Simulation summary

Crystal; Space group; Case; Method; Density of states within about 0.2 eV of the Fermi level [states/eV per atom]
3R-TaSe2; R3m; sheet, 1 layer; r²SCAN+rVV10; 0.767